First-principles data

* Si, substitutional Cu dopant (Cu_Si), global-minimum configuration found for each charge state: HSE06 (remark: the spin is unsure; it may have changed its form) Fermi level above EV at which the stable charge state changes between 0 and -1, for the lowest-energy defect orientation at +1% strain under uniaxial stress along [110] 0.435 eV